Simulation summary

HSE06 hybrid DFT gives tetragonal potassium cobalt oxide KCoO2 (space group P4/nmm, No. 129) (+1% biaxial strain parallel to (001)) (remark: not the ground state) a largest spin moment on one atom of 2.919 μB, an energy relative to the unstrained cell of 1.685 meV/atom and a mean in-plane stress, positive in tension of 1.846 GPa.